{"formula": "gaseous ZrCpBr⁻", "case": "quartet, anion of: bromo(cyclopentadienyl)zirconium", "xc": "PBE0-D3(BJ)//ωB97X-D3(BJ)", "remark": "the doublet is spin-contaminated, so the true gap may differ much; a ground state's spin is unsure", "electronic energy of the doublet relative to the quartet [eV]": 0.24}
{"formula": "bare TiN(100)", "case": "reaction [C2H2N3]* + MoO2Cl2 → Cl* + [C2H2N3]MoO2Cl* at a full inhibitor layer of 1,2,4-triazole (bound by triazole → C2H2N3* + ½ H2; 5.6 per nm²), less one molecule per cell,, 1.78 nm² cell, gas at 10 Pa", "xc": "transition-state theory on optB88-vdW//r2SCAN+rVV10", "remark": "not checked against measurements; with estimated vibrations", "Arrhenius activation energy of the reaction from the adsorbed state (400 °C) [eV]": 1.17, "log10 of the rate constant of the reaction from the adsorbed state in s⁻¹ (400 °C)": 4.5, "log10 of the forward rate per site in s⁻¹, ignoring the reverse reaction (400 °C)": 1.2}
{"formula": "gaseous AlCpMe2", "case": "name: (cyclopentadienyl)dimethylaluminium", "xc": "B2GP-PLYP-D3(BJ)//ωB97X-D3(BJ)", "remark": "not checked against measurements", "vertical ionization energy [eV]": 8.13, "adiabatic ionization energy [eV]": 7.93}
{"formula": "hydroxylated monoclinic ZrO₂(1̄11) with 4.5 bridging OH nm⁻²", "case": "reaction MoCl5 → MoCl4* + Cl* at a full inhibitor layer of acetic acid (bound by AcOH + OH* → C2H3O2* + H2O; 4.5 per nm²), less one molecule per cell,, supercell area of 1.33 nm²", "xc": "optB88-vdW//r2SCAN+rVV10", "remark": "not checked against measurements; a higher saddle may lie on the way; an unconfirmed saddle", "transition-state energy (relative to the separated reactants) [eV]": -0.36, "activation barrier (from the adsorbed state) [eV]": 0.76, "shift of the transition-state energy by the inhibitor (inhibited less uninhibited surface, each at its best site) [eV]": 2.36}
{"formula": "second transition state in the aqueous oxidation of the Si-H bond of Si(OSiH3)2(SiH3)-H (a cluster model of silicon's native oxide) by peracetic acid", "case": "3 further explicit waters, etchant at 1 mol/L, multistep oxidation; at this point: H-O forms, Si-H breaks, O-O breaks and H transfer", "xc": "B3LYP-D4/C-PCM", "Si-H distance (bond to the leaving group) [Å]": 1.573, "magnitude of the imaginary frequency [cm-1]": 486}
{"formula": "amorphous In-Ga-Zn oxide (In:Ga:Zn = 2:1:3)", "case": "O atom (bonded to 2 In, 1 Ga and 1 Zn; to 1 Ga and 2 Zn without the defect; 3.49 Å from the defect) at an O vacancy (charge 0; the missing O was bonded to 1 In, 1 Ga and 2 Zn; nearest metals Ga at 1.7 Å, In at 1.9 Å, Zn at 2.0 Å, Zn at 2.6 Å and Ga at 2.8 Å)", "xc": "r2SCAN", "remark": "not checked against measurements; a learned potential made the glass; it may ionize in a larger cell; with the core hole its sign may differ", "initial-state O 1s binding-energy shift (relative to its element's mean in the defect-free film) [eV]": 0.13, "initial-state O 1s binding-energy shift (relative to the same atom without the defect) [eV]": -0.24}
{"formula": "solid Ga(C9H19N2)2Cl (C9H19N2 has SMILES CCC(=NC(C)C)[N-]C(C)C)", "case": "molecular crystal, space group C2/c, 2 formula units per primitive cell, hypothetical packing copied from the Al analogue", "xc": "PBE0-D4//rev-vdW-DF2", "remark": "the same calculation in rev-vdW-DF2 missed its lab check on differences between like compounds", "static sublimation energy (no vibrations) [kJ/mol]": 113.8, "sublimation enthalpy at 298 K (estimated as the static energy minus 2RT) [kJ/mol]": 108.9, "D4 dispersion part of the static sublimation energy [kJ/mol]": 128.4}
{"formula": "Si₃Ge:P (host space group P-4m2, [P] = 3.8×10²⁰ cm⁻³, 3.12% of Ge sites)", "case": "atomically ordered alloy, neutral dopants on a regular lattice, r2SCAN cell of the dopant-free crystal, SOC off", "xc": "LAK on r2SCAN geometries", "remark": "not checked against measurements", "number of free electrons per dopant": 1}
{"formula": "reactant complex for gas-phase abstraction from IrCl(CO)₃ by atomic hydrogen to give Ir(CO)₃ and HCl", "case": "doublet state", "xc": "PW6B95-D3(BJ)//ωB97X-D3(BJ)", "remark": "not checked against measurements; strong spin-orbit coupling is left out", "enthalpy at 298 K relative to the separated reactants [kJ/mol]": -144.8}
{"formula": "hafnium oxide", "sg": "P4₂/nmc, #137", "case": "C_O center", "xc": "r2SCAN with HSE06 band edges", "highest stable charge [e]": 6, "lowest stable charge [e]": -2}
{"formula": "bare Co(0001)", "case": "reaction HfCp(OMe)3 → Hf(OMe)3* + C5H5* (HfCp(OMe)3 = (cyclopentadienyl)trimethoxohafnium), 0.84 nm² cell", "xc": "rev-vdW-DF2//r2SCAN+rVV10", "remark": "not checked against measurements", "reaction energy (from the separated reactants to the adsorbed products, with the surface annealed) [eV]": -2.45}
{"formula": "a-Ta₂O₅ slab with 4.7 surface OH per nm²", "case": "reaction O-H* + RuCpEt(CO)2 → O-Ru(C5H5)(CO)2* + C2H6 (RuCpEt(CO)2 = dicarbonyl(cyclopentadienyl)(ethyl)ruthenium), cell footprint 1.27 nm², gas pressure set to 10 Pa", "xc": "transition-state theory on ωB97M-V//r2SCAN+rVV10", "remark": "not checked against measurements; one patch of a glass that a learned potential made; the slab has a lower form", "Arrhenius activation energy of desorption of the gaseous product (250 °C) [eV]": 0.17, "log10 of the rate constant of desorption of the gaseous product in s⁻¹ (250 °C)": 12.3}